crystal & symmetry & theory & remark & heat of formation [eV atom⁻¹] \\
\hline
HgZn3Se4 & R3m, rhombohedral & r2SCAN+rVV10 & doubtful: it includes the strain energy of another functional's geometry & -0.6 \\
MgZn2SSe2 & I-4m2, tetragonal & PET-OMAD-S (machine-learned potential) & - & -0.9 \\
MgScCu & I4mm, tetragonal & optPBE-vdW & - & -0.1 \\
WCuNi2 & I-4m2, tetragonal & r2SCAN meta-GGA & - & 0.2 \\
Sr2ScRuO6 & Fm-3m, cubic & rMS-RPBEl & not the ground state & -2.3 \\
AuZnGa & P-62m, hexagonal & DFT (PBEsol) & - & -0.2 \\
YNbO4 & Cmmm, orthorhombic & DFT (PBEsol) & - & -3.1 \\
Sn5PbO8 & P-1, triclinic & rVV10 & - & -1.4 \\
Li2HgGeS2Se2 & C2, monoclinic & optB88-vdW & - & -0.8 \\
Hg4BeS4Te & Imm2, orthorhombic & r2SCAN meta-GGA & - & -0.3 \\
Mg2PdH4 & I4/mmm, tetragonal & DFT (PBEsol) & - & -0.3 \\
TiGeO4 & I-4m2 & r2SCAN meta-GGA & - & -2.5 \\
Ta3Pd2 & I4/mmm & revTPSS & - & -0.3 \\
TaMo2Ga & P4/mmm, tetragonal & r2SCAN+rVV10 & - & -0.1 \\
In2Ga3Sb5 & R3m & PET-OMAD-S (machine-learned potential) & - & -0.1 \\
ScZrBi & P4/nmm, tetragonal & N12 & - & -0.5 \\
CsCdBiCl6 & P312 & r2SCAN meta-GGA & - & -1.5 \\
Rb2SICl3Br2 & Fmm2, orthorhombic & PBEsol+D3(BJ) & doubtful: it includes the strain energy of another functional's geometry & -1.2 \\
NbAuB & P-62m, hexagonal & MACE-MPA-0 (machine-learned potential) & - & 0.1 \\
Pb2HgSSe2 & Imm2, orthorhombic & HSE06 hybrid DFT & - & -0.4 \\
HfSnPtS6 & P312, trigonal & vdW-DF & - & -0.9 \\
Hf4Ge4SeS3 & I4mm, tetragonal & r2SCAN meta-GGA & - & -1.2 \\
ZrCu4Sn & F-43m, cubic & HSE06 hybrid DFT & - & -0.1 \\
SrCrF6 & P312, trigonal & HSE06 hybrid DFT & - & -3.2 \\
YZrN2 & P4/mmm & DFT (PBEsol) & - & -1.9 \\
AgCu2PSe4 & I-42m, tetragonal & r2SCAN+D4+SOC & - & -0.2 \\
BaCoO2 & Cmcm & r2SCAN meta-GGA & - & -2.0 \\
TaPd6In & P4/mmm & SCAN & doubtful: it includes the strain energy of another functional's geometry & -0.6 \\
BaMgS2O8 & R-3, rhombohedral & r2SCAN meta-GGA & - & -2.3 \\
Mg2GaGe & Amm2, orthorhombic & DFT (PBEsol) & - & -0.2 \\
Sn7Ge6PbSi2 & Pm, monoclinic & SevenNet-l3i5 (machine-learned potential) & - & 0.1 \\
MgK2ZnH5F & I4mm, tetragonal & HSE06 hybrid DFT & - & -0.7 \\